DFT results

Calculations on ordered YScAl0.5In1.5N4 [P2] (+1.5% uniaxial strain along [001], other dimensions held) with PBE yield an energy relative to the unstrained structure of 2.824 meV/atom and a σ (uniaxial, tension positive) of 4.709 GPa.